Computed values

HSE06 + Boltzmann transport with a constant mean free path run on Ba2Nb5O9 [P4/mmm], r2SCAN structure (remark: not checked against measurements) finished: orbital magnetoresistance with the field perpendicular to the current (three-axis average, field × mean free path = 100 T nm) = 0.65 %, orbital magnetoresistance with the field perpendicular to the current (three-axis average, field × mean free path = 1000 T nm) = 52 %, longitudinal orbital MR (three-axis average, field × mean free path = 100 T nm) = 0.003 %, longitudinal orbital MR (three-axis average, field × mean free path = 1000 T nm) = 0.082 %
r2SCAN + Boltzmann transport with a constant mean free path run on FeSi-type PtGa, r2SCAN-relaxed structure (remark: not checked against measurements) finished: orbital magnetoresistance with the field perpendicular to the current (three-axis average, field × mean free path = 100 T nm) = 1.7 %, orbital magnetoresistance with the field perpendicular to the current (three-axis average, field × mean free path = 1000 T nm) = 76 %, longitudinal orbital MR (three-axis average, field × mean free path = 100 T nm) = 0.36 %, longitudinal orbital MR (three-axis average, field × mean free path = 1000 T nm) = 9.2 %
HSE06 + Boltzmann transport with a constant mean free path run on B4 Co1 Sc1 [Pbam, no. 55], r²SCAN meta-GGA geometry, axes labelled b, a, c from longest to shortest (remark: not checked against measurements) finished: orbital magnetoresistance with the field perpendicular to the current (three-axis average, field × mean free path = 100 T nm) = 1.2 %, orbital magnetoresistance with the field perpendicular to the current (three-axis average, field × mean free path = 1000 T nm) = 41 %, longitudinal orbital MR (three-axis average, field × mean free path = 100 T nm) = 0.64 %, longitudinal orbital MR (three-axis average, field × mean free path = 1000 T nm) = 18 %
r2SCAN+SOC + Boltzmann transport with a constant mean free path run on L12 NbIr₃, r2SCAN-relaxed structure (remark: not checked against measurements) finished: orbital magnetoresistance with the field perpendicular to the current (three-axis average, field × mean free path = 100 T nm) = 0.38 %, orbital magnetoresistance with the field perpendicular to the current (three-axis average, field × mean free path = 1000 T nm) = 23 %, longitudinal orbital MR (three-axis average, field × mean free path = 100 T nm) = 0.036 %, longitudinal orbital MR (three-axis average, field × mean free path = 1000 T nm) = 1.0 %
LAK + Boltzmann transport with a constant mean free path run on Li2In [Cmcm], r2SCAN structure, axes c < a < b (remark: not checked against measurements) finished: orbital magnetoresistance with the field perpendicular to the current (three-axis average, field × mean free path = 100 T nm) = 1.8 %, orbital magnetoresistance with the field perpendicular to the current (three-axis average, field × mean free path = 1000 T nm) = 36 %, longitudinal orbital MR (three-axis average, field × mean free path = 100 T nm) = 0.46 %, longitudinal orbital MR (three-axis average, field × mean free path = 1000 T nm) = 11 %
LAK + Boltzmann transport with a constant mean free path run on In1 Mg3 [P6₃/mmc, no. 194], r2SCAN-relaxed structure (remark: not checked against measurements) finished: orbital magnetoresistance with the field perpendicular to the current (three-axis average, field × mean free path = 100 T nm) = 5.0 %, orbital magnetoresistance with the field perpendicular to the current (three-axis average, field × mean free path = 1000 T nm) = 86 %, longitudinal orbital MR (three-axis average, field × mean free path = 100 T nm) = 2.6 %, longitudinal orbital MR (three-axis average, field × mean free path = 1000 T nm) = 31 %
PBEsol + Boltzmann transport with a constant mean free path run on Ag1 Ti2 [I4/mmm, no. 139], r2SCAN-relaxed structure (remark: not checked against measurements) finished: orbital magnetoresistance with the field perpendicular to the current (three-axis average, field × mean free path = 100 T nm) = 0.35 %, orbital magnetoresistance with the field perpendicular to the current (three-axis average, field × mean free path = 1000 T nm) = 17 %, longitudinal orbital MR (three-axis average, field × mean free path = 100 T nm) = 0.24 %, longitudinal orbital MR (three-axis average, field × mean free path = 1000 T nm) = 12 %
HSE06 + Boltzmann transport with a constant mean free path run on In1 Pt1 Sr1 [Pnma, no. 62], r²SCAN meta-GGA geometry, axes labelled c, a, b from longest to shortest (remark: not checked against measurements) finished: orbital magnetoresistance with the field perpendicular to the current (three-axis average, field × mean free path = 100 T nm) = 2.8 %, orbital magnetoresistance with the field perpendicular to the current (three-axis average, field × mean free path = 1000 T nm) = 66 %, longitudinal orbital MR (three-axis average, field × mean free path = 100 T nm) = 1.5 %, longitudinal orbital MR (three-axis average, field × mean free path = 1000 T nm) = 25 %
r2SCAN+SOC + Boltzmann transport with a constant mean free path run on Au1 La2 [Pnma, no. 62], r²SCAN meta-GGA geometry, axes labelled c, a, b from longest to shortest (remark: not checked against measurements) finished: orbital magnetoresistance with the field perpendicular to the current (three-axis average, field × mean free path = 100 T nm) = 2.8 %, orbital magnetoresistance with the field perpendicular to the current (three-axis average, field × mean free path = 1000 T nm) = 69 %, longitudinal orbital MR (three-axis average, field × mean free path = 100 T nm) = 0.80 %, longitudinal orbital MR (three-axis average, field × mean free path = 1000 T nm) = 12 %
HSE06 + Boltzmann transport with a constant mean free path run on In7 K2 Sr1 [Cmcm, no. 63], relaxed using the r2SCAN functional, a the shortest axis and c the longest (remark: not checked against measurements) finished: orbital magnetoresistance with the field perpendicular to the current (three-axis average, field × mean free path = 100 T nm) = 3.8 %, orbital magnetoresistance with the field perpendicular to the current (three-axis average, field × mean free path = 1000 T nm) = 53 %, longitudinal orbital MR (three-axis average, field × mean free path = 100 T nm) = 1.7 %, longitudinal orbital MR (three-axis average, field × mean free path = 1000 T nm) = 16 %
r2SCAN + Boltzmann transport with a constant mean free path run on B2 La1 Os2 [Fddd, no. 70], relaxed using the r2SCAN functional, a the shortest axis and c the longest (remark: not checked against measurements) finished: orbital magnetoresistance with the field perpendicular to the current (three-axis average, field × mean free path = 100 T nm) = 1.5 %, orbital magnetoresistance with the field perpendicular to the current (three-axis average, field × mean free path = 1000 T nm) = 39 %, longitudinal orbital MR (three-axis average, field × mean free path = 100 T nm) = 0.48 %, longitudinal orbital MR (three-axis average, field × mean free path = 1000 T nm) = 9.5 %
r2SCAN + Boltzmann transport with a constant mean free path run on TiPdGe [P-62m], r2SCAN structure (remark: not checked against measurements) finished: orbital magnetoresistance with the field perpendicular to the current (three-axis average, field × mean free path = 100 T nm) = 2.1 %, orbital magnetoresistance with the field perpendicular to the current (three-axis average, field × mean free path = 1000 T nm) = 79 %, longitudinal orbital MR (three-axis average, field × mean free path = 100 T nm) = 0.69 %, longitudinal orbital MR (three-axis average, field × mean free path = 1000 T nm) = 12 %
PBEsol + Boltzmann transport with a constant mean free path run on Cu2 Li1 Sn1 [P6₃/mmc, no. 194], r2SCAN-relaxed structure (remark: not checked against measurements) finished: orbital magnetoresistance with the field perpendicular to the current (three-axis average, field × mean free path = 100 T nm) = 1.2 %, orbital magnetoresistance with the field perpendicular to the current (three-axis average, field × mean free path = 1000 T nm) = 24 %, longitudinal orbital MR (three-axis average, field × mean free path = 100 T nm) = 0.35 %, longitudinal orbital MR (three-axis average, field × mean free path = 1000 T nm) = 6.6 %
LAK + Boltzmann transport with a constant mean free path run on hR6-CaSi₂, r2SCAN-relaxed structure (remark: not checked against measurements) finished: orbital magnetoresistance with the field perpendicular to the current (three-axis average, field × mean free path = 100 T nm) = 0.60 %, orbital magnetoresistance with the field perpendicular to the current (three-axis average, field × mean free path = 1000 T nm) = 34 %, longitudinal orbital MR (three-axis average, field × mean free path = 100 T nm) = 0.13 %, longitudinal orbital MR (three-axis average, field × mean free path = 1000 T nm) = 3.4 %
r2SCAN + Boltzmann transport with a constant mean free path run on Al1 Pd2 Y1 [P6₃/mmc, no. 194], r2SCAN-relaxed structure (remark: not checked against measurements) finished: orbital magnetoresistance with the field perpendicular to the current (three-axis average, field × mean free path = 100 T nm) = 2.3 %, orbital magnetoresistance with the field perpendicular to the current (three-axis average, field × mean free path = 1000 T nm) = 44 %, longitudinal orbital MR (three-axis average, field × mean free path = 100 T nm) = 1.2 %, longitudinal orbital MR (three-axis average, field × mean free path = 1000 T nm) = 17 %
HSE06 + Boltzmann transport with a constant mean free path run on Au1 Bi1 Li2 [F-43m, no. 216], r2SCAN-relaxed structure (remark: not checked against measurements; the lattice has imaginary phonons at 295 K in one or more functionals) finished: orbital magnetoresistance with the field perpendicular to the current (three-axis average, field × mean free path = 100 T nm) = 4.0 %, orbital magnetoresistance with the field perpendicular to the current (three-axis average, field × mean free path = 1000 T nm) = 130 %, longitudinal orbital MR (three-axis average, field × mean free path = 100 T nm) = 4.6 %, longitudinal orbital MR (three-axis average, field × mean free path = 1000 T nm) = 98 %
LAK + Boltzmann transport with a constant mean free path run on Ge1 I1 La1 [P-3m1, no. 164], r2SCAN-relaxed structure (remark: not checked against measurements; without dispersion, so weakly bound layers or chains may lie too far apart) finished: orbital magnetoresistance with the field perpendicular to the current (three-axis average, field × mean free path = 100 T nm) = 1.9 %, orbital magnetoresistance with the field perpendicular to the current (three-axis average, field × mean free path = 1000 T nm) = 79 %, longitudinal orbital MR (three-axis average, field × mean free path = 100 T nm) = 1.2 %, longitudinal orbital MR (three-axis average, field × mean free path = 1000 T nm) = 8.3 %
r2SCAN + Boltzmann transport with a constant mean free path run on Ge1 Hf1 Ni1 [Pnma, no. 62], r²SCAN meta-GGA geometry, axes labelled c, a, b from longest to shortest (remark: not checked against measurements) finished: orbital magnetoresistance with the field perpendicular to the current (three-axis average, field × mean free path = 100 T nm) = 3.7 %, orbital magnetoresistance with the field perpendicular to the current (three-axis average, field × mean free path = 1000 T nm) = 120 %, longitudinal orbital MR (three-axis average, field × mean free path = 100 T nm) = 0.83 %, longitudinal orbital MR (three-axis average, field × mean free path = 1000 T nm) = 12 %
r2SCAN+SOC + Boltzmann transport with a constant mean free path run on PuNi3-type YIr₃, r2SCAN-relaxed structure (remark: not checked against measurements) finished: orbital magnetoresistance with the field perpendicular to the current (three-axis average, field × mean free path = 100 T nm) = 2.6 %, orbital magnetoresistance with the field perpendicular to the current (three-axis average, field × mean free path = 1000 T nm) = 70 %, longitudinal orbital MR (three-axis average, field × mean free path = 100 T nm) = 1.1 %, longitudinal orbital MR (three-axis average, field × mean free path = 1000 T nm) = 19 %
PBEsol + Boltzmann transport with a constant mean free path run on P1 Ti1 [P6₃/mmc, no. 194], r2SCAN-relaxed structure (remark: not checked against measurements) finished: orbital magnetoresistance with the field perpendicular to the current (three-axis average, field × mean free path = 100 T nm) = 2.4 %, orbital magnetoresistance with the field perpendicular to the current (three-axis average, field × mean free path = 1000 T nm) = 57 %, longitudinal orbital MR (three-axis average, field × mean free path = 100 T nm) = 1.4 %, longitudinal orbital MR (three-axis average, field × mean free path = 1000 T nm) = 21 %
LAK + Boltzmann transport with a constant mean free path run on Hf2 In1 Pd2 [P4/mbm, no. 127], r2SCAN-relaxed structure (remark: not checked against measurements) finished: orbital magnetoresistance with the field perpendicular to the current (three-axis average, field × mean free path = 100 T nm) = 1.7 %, orbital magnetoresistance with the field perpendicular to the current (three-axis average, field × mean free path = 1000 T nm) = 43 %, longitudinal orbital MR (three-axis average, field × mean free path = 100 T nm) = 1.6 %, longitudinal orbital MR (three-axis average, field × mean free path = 1000 T nm) = 29 %
PBEsol + Boltzmann transport with a constant mean free path run on Rh2Al9 [P21/c], r2SCAN structure, axes a < b < c (remark: not checked against measurements) finished: orbital magnetoresistance with the field perpendicular to the current (three-axis average, field × mean free path = 100 T nm) = 3.9 %, orbital magnetoresistance with the field perpendicular to the current (three-axis average, field × mean free path = 1000 T nm) = 73 %, longitudinal orbital MR (three-axis average, field × mean free path = 100 T nm) = 2.3 %, longitudinal orbital MR (three-axis average, field × mean free path = 1000 T nm) = 37 %
r2SCAN+SOC + Boltzmann transport with a constant mean free path run on Ge3 Ir2 Lu3 [Cmcm, no. 63], relaxed using the r2SCAN functional, a the shortest axis and c the longest (remark: not checked against measurements) finished: orbital magnetoresistance with the field perpendicular to the current (three-axis average, field × mean free path = 100 T nm) = 1.3 %, orbital magnetoresistance with the field perpendicular to the current (three-axis average, field × mean free path = 1000 T nm) = 45 %, longitudinal orbital MR (three-axis average, field × mean free path = 100 T nm) = 0.41 %, longitudinal orbital MR (three-axis average, field × mean free path = 1000 T nm) = 8.0 %
r2SCAN + Boltzmann transport with a constant mean free path run on La3Pt4 [R-3], r2SCAN structure (remark: not checked against measurements) finished: orbital magnetoresistance with the field perpendicular to the current (three-axis average, field × mean free path = 100 T nm) = 3.3 %, orbital magnetoresistance with the field perpendicular to the current (three-axis average, field × mean free path = 1000 T nm) = 83 %, longitudinal orbital MR (three-axis average, field × mean free path = 100 T nm) = 1.8 %, longitudinal orbital MR (three-axis average, field × mean free path = 1000 T nm) = 35 %
r2SCAN + Boltzmann transport with a constant mean free path run on Ge1 Hf1 Pd1 [P2₁/m, no. 11], r²SCAN meta-GGA geometry, axes labelled c, a, b from longest to shortest (remark: not checked against measurements) finished: orbital magnetoresistance with the field perpendicular to the current (three-axis average, field × mean free path = 100 T nm) = 3.1 %, orbital magnetoresistance with the field perpendicular to the current (three-axis average, field × mean free path = 1000 T nm) = 81 %, longitudinal orbital MR (three-axis average, field × mean free path = 100 T nm) = 1.8 %, longitudinal orbital MR (three-axis average, field × mean free path = 1000 T nm) = 30 %
LAK + Boltzmann transport with a constant mean free path run on Ca2 Ge1 Pt2 [C2/c, no. 15], r2SCAN-relaxed structure, b < c < a (remark: not checked against measurements) finished: orbital magnetoresistance with the field perpendicular to the current (three-axis average, field × mean free path = 100 T nm) = 1.9 %, orbital magnetoresistance with the field perpendicular to the current (three-axis average, field × mean free path = 1000 T nm) = 52 %, longitudinal orbital MR (three-axis average, field × mean free path = 100 T nm) = 1.2 %, longitudinal orbital MR (three-axis average, field × mean free path = 1000 T nm) = 31 %
HSE06 + Boltzmann transport with a constant mean free path run on GaNb4S8 [F-43m], r2SCAN structure (remark: not checked against measurements) finished: orbital magnetoresistance with the field perpendicular to the current (three-axis average, field × mean free path = 100 T nm) = 0.82 %, orbital magnetoresistance with the field perpendicular to the current (three-axis average, field × mean free path = 1000 T nm) = 27 %, longitudinal orbital MR (three-axis average, field × mean free path = 100 T nm) = 0.11 %, longitudinal orbital MR (three-axis average, field × mean free path = 1000 T nm) = 1.6 %
r2SCAN + Boltzmann transport with a constant mean free path run on Ni2 Se1 Ta1 Te1 [Pnma, no. 62], r²SCAN meta-GGA geometry, axes labelled c, a, b from longest to shortest (remark: not checked against measurements; without dispersion, so weakly bound layers or chains may lie too far apart) finished: orbital magnetoresistance with the field perpendicular to the current (three-axis average, field × mean free path = 100 T nm) = 1.9 %, orbital magnetoresistance with the field perpendicular to the current (three-axis average, field × mean free path = 1000 T nm) = 46 %, longitudinal orbital MR (three-axis average, field × mean free path = 100 T nm) = 1.4 %, longitudinal orbital MR (three-axis average, field × mean free path = 1000 T nm) = 17 %
LAK + Boltzmann transport with a constant mean free path run on Ta5B6 [Cmmm], r2SCAN structure, axes a < c < b (remark: not checked against measurements) finished: orbital magnetoresistance with the field perpendicular to the current (three-axis average, field × mean free path = 100 T nm) = 2.0 %, orbital magnetoresistance with the field perpendicular to the current (three-axis average, field × mean free path = 1000 T nm) = 52 %, longitudinal orbital MR (three-axis average, field × mean free path = 100 T nm) = 0.71 %, longitudinal orbital MR (three-axis average, field × mean free path = 1000 T nm) = 14 %
PBEsol + Boltzmann transport with a constant mean free path run on Pd1 Sn3 Sr1 [I4mm, no. 107], r2SCAN-relaxed structure (remark: not checked against measurements) finished: orbital magnetoresistance with the field perpendicular to the current (three-axis average, field × mean free path = 100 T nm) = 2.7 %, orbital magnetoresistance with the field perpendicular to the current (three-axis average, field × mean free path = 1000 T nm) = 62 %, longitudinal orbital MR (three-axis average, field × mean free path = 100 T nm) = 1.5 %, longitudinal orbital MR (three-axis average, field × mean free path = 1000 T nm) = 24 %
HSE06 + Boltzmann transport with a constant mean free path run on Ga3 Nb5 [I4/mcm, no. 140], r2SCAN-relaxed structure (remark: not checked against measurements) finished: orbital magnetoresistance with the field perpendicular to the current (three-axis average, field × mean free path = 100 T nm) = 3.5 %, orbital magnetoresistance with the field perpendicular to the current (three-axis average, field × mean free path = 1000 T nm) = 69 %, longitudinal orbital MR (three-axis average, field × mean free path = 100 T nm) = 2.0 %, longitudinal orbital MR (three-axis average, field × mean free path = 1000 T nm) = 24 %
r2SCAN + Boltzmann transport with a constant mean free path run on MoPt [Pmma], r2SCAN structure, axes b < a < c (remark: not checked against measurements) finished: orbital magnetoresistance with the field perpendicular to the current (three-axis average, field × mean free path = 100 T nm) = 0.70 %, orbital magnetoresistance with the field perpendicular to the current (three-axis average, field × mean free path = 1000 T nm) = 25 %, longitudinal orbital MR (three-axis average, field × mean free path = 100 T nm) = 0.23 %, longitudinal orbital MR (three-axis average, field × mean free path = 1000 T nm) = 5.3 %